Calculated properties

With r²SCAN+rVV10, we obtain for Zn3AlSb3 in P2/m, #10 a density of 5.45 g/cc, a signed distance to the hull of all other phases (positive above) of 86 meV per atom, an atomization energy per atom of 2.47 eV per atom and a DOS(E_F) of 0.10 per eV per atom.
With r2SCAN, we obtain for In2NbO5 in Cc, #9 a calculated smallest valence-to-conduction band separation at the same k-point of 2.49 eV.
With r²SCAN+U+rVV10, we obtain for Cr2SnO5 in C2/c, #15 a maximum on-site magnetic moment of 2.36 μB, a net magnetization of 0.00 T and a magnetic energy difference ΔE = E_other − E_FM (lowest-energy other order) of -64 meV per magnetic atom.
Calculations on RuTaO5 in Cc, #9 with r²SCAN+rVV10 yield a formation energy per atom of -2.07 eV per atom.